Calculated properties

At the PBEsol level, Y2Pt4PbGa intermetallic in P-31m shows an atomic volume of 19 Å3/atom. At the SevenNet-0 (machine-learned potential) level, Ca3SeTe2 in P-3m1 shows a bulk modulus K of 42 GPa. At the WC level, Ti4RuRh in P4/mmm (on the lattice of Zr4RuRh) shows a DOS within ~0.2 eV of E_F of 1.186 states/eV per atom. At the TASK level, potassium lanthanum indium chloride (KLaIn2Cl6) in R3 shows a calculated band gap E_g of 4.1 eV. At the SOGGA11 level, strontium vanadium oxide (Sr3V2O8) in C2 (biaxially strained by +1.6% in the (001) plane) (remark: doubtful) shows a directionally averaged hole effective mass (harmonic mean) of 3.042 m_0. At the SevenNet-0 (machine-learned potential) level, CoMn7 in Fm-3m (remark: not the ground state) shows an atomic volume of 11 Å3/atom. At the SevenNet-0+D3(BJ) (machine-learned potential) level, In4Al2P5As in P3m1 shows an elastic stiffness coefficient c44 of 22.98 GPa, a Poisson's ratio (Voigt–Reuss–Hill average) of 0.331, a Vickers hardness predicted by an empirical model of 4.004 GPa, a longitudinal acoustic velocity (polycrystalline average) of 4.958 km s⁻¹, a transverse sound velocity v_t of the polycrystalline aggregate of 2.491 km s⁻¹ and a Debye temperature Θ_D from the average sound velocity of 288.1 K. At the SevenNet-0 (machine-learned potential) level, IrMn2Al3 intermetallic in P4/mmm (remark: without LO-TO splitting) shows a highest Γ-point phonon frequency of 308 1/cm. According to HSE06, NbMnSe5 in P21/m (remark: not the ground state) has a magnetic moment per atom of 0.6 Bohr magnetons per atom. At the mBJ level, ZrSnSi2O8 in I-4 (-3% biaxial strain in the (001) plane) shows a m_e* of 0.63 m_0. According to r2SCAN+SOC, Zr3VC2P2 in P-3m1 has a calculated band gap E_g of 0.0 eV. At the LDA level, CsNa2TaSe3S in Cm (remark: doubtful: it includes the strain energy of another functional's geometry) shows an E_f of -1.0 eV/atom. At the PET-OMat-S (machine-learned potential) level, Cs2AuRhCl6 in Fm-3m (remark: without LO-TO splitting) shows a highest Γ-point phonon frequency of 255 1/cm. According to PBEsol, Pt3TeSe3S2 in Cm (-4.5% biaxial strain in (010), no Poisson relaxation) has a ⟨d_NN⟩ of 2.430 angstrom, a shortest Pt–neighbor distance in the first coordination shell of 2.364 angstrom and a longest Pt–X distance (X = first-shell neighbor) of 2.591 angstrom. At the PBEsol+SOC level, tantalum manganese aluminum boride (TaMn2AlB4) in Pmmm shows a magnetic moment per atom of 0.3 Bohr magnetons per atom. According to r2SCAN, tantalum vanadium molybdenum oxide (TaV2MoO6) in R3 (biaxially strained by +1.6% in the (0001) plane) has a strain perpendicular to the (0001) plane of -1.839 %. At the DD-RSH-CAM level, CuAl3As2Te2 in P-4m2 shows a calculated smallest direct gap of 1.736 eV. At the HSE06 level, K2MnGeF6 in R-3 (biaxially strained by -1% in the (0001) plane) shows a magnetic moment per atom of 0.5 Bohr magnetons per atom. At the HISS level, Rh7Co intermetallic in Fm-3m (remark: not the ground state) shows an atomic volume of 13 Å3/atom. At the PET-OMat-S (machine-learned potential) level, Pt6PbAl intermetallic in P4/mmm shows an arithmetic mean of the Voigt and Reuss shear moduli of 51.56 GPa, a modulus of elasticity (Hill average) of 141.4 GPa, an elastic stiffness coefficient c11 of 229.7 GPa, an elastic stiffness coefficient c12 of 169.9 GPa, an elastic stiffness coefficient c13 of 152.6 GPa and an elastic stiffness coefficient c33 of 240.0 GPa. According to LDA, TaW2 intermetallic in Fd-3m has a DOS within ~0.2 eV of E_F of 0.941 states/eV per atom. At the r2SCAN level, Ta6Mo intermetallic in I4/mmm (at 1.5 gigapascals) shows an atomic volume of 18 Å3/atom. At the mBJ level, barium strontium bismuth oxide (BaSrBi4O12) in C2/m (biaxially strained by +0.8% in the (001) plane) shows a calculated band gap E_g of 2.5 eV. According to LDA, lead zirconium selenide (PbZrSe3) in Pm-3m has an atomic volume of 27 Å3/atom.